Crystal, Symmetry, System, Functional, Remark, Result
Ge8SSe7, Pm, "As on the Se site (site 3 of 5), 1 of 14 replaced", r2SCAN+rVV10, -, substitution energy 1.3 eV
Ru6Ti5Sb, Immm, "neutral Ti vacancy defect (site 3 of 3), calculated in a cell of 24 atoms", r²SCAN, "doubtful: the average over energy may be far from the value at the Fermi level itself, and can even change the other way", density of states N(E) averaged over approximately E_F ± 0.4 eV 0.417 states/eV per atom
ZrCa2O4, Pbam, "(1 0 0) surface, 11.4 Å thin film", r²SCAN, -, surface energy per unit area 1.5 J m-2
wolframite-type NbInO4, -, "Ga on the In site, 1 of 4 replaced", r²SCAN, -, substitution energy 0.0 eV
Mg5CdY8Ag2, I4/mmm, -, SG4, -, calculated band gap E_g 0.0 eV
InMg2PN4, Pmn21, "Hg on the In site, 1 of 8 replaced", PBEsol+D3, -, net μ_spin per cell 0.960 μ_B; max. atomic spin moment m_s 0.311 μ_B
AlSc2YN4, Cmmm, "Si on the N site (next to 1 Al, 4 Sc and 1 Y), 1 of 16 replaced", r²SCAN, -, substitution energy 7.1 eV
ZrCo3Si2, P6/mmm, "neutral C interstitial, 36-atom cell", r2SCAN+rVV10, -, density of states N(E) averaged over approximately E_F ± 0.4 eV 0.509 states/eV per atom
Zr4N3, I4/mmm, "(1 0 0) surface, 11.4 Å thin film", DFT-LDA, -, calculated band gap E_g 0.0 eV
Ga2ScYO6, P-3, -, GGA-PBEsol, -, enthalpy of formation -2.8 eV/atom
IrCr3Hf2, P63/mmc, "neutral Hf vacancy defect, calculated in a cell of 36 atoms", r²SCAN, -, density of states N(E) averaged over approximately E_F ± 0.4 eV 0.896 states/eV per atom
AlFe5Ti4, P4/mmm, "(1 1 0) surface, 4.1 Å thin film", r²SCAN, doubtful, nearest-neighbor distance averaged over all atoms 2.484 Å; extent of the slab's atomic coordinates along the surface normal 3.126 Å; minimum nearest-neighbour distance 2.474 Å
L12 AuCu3, Pm-3m, "Mg substituting for Cu, 1 in 24", r2SCAN+rVV10, -, substitution energy -0.5 eV
Bi2SnHg, Fm-3m, "Ga on the Sn site, 1 of 8 replaced", r²SCAN, doubtful, substitution energy -0.3 eV
YZr2Ga9, P4/mmm, "neutral C interstitial, 24-atom cell", r²SCAN, -, maximum host-atom displacement 0.153 Å
Ag4ScY, P4/mmm, -, r²SCAN, -, density of states N(E) averaged over approximately E_F ± 0.4 eV 0.403 states/eV per atom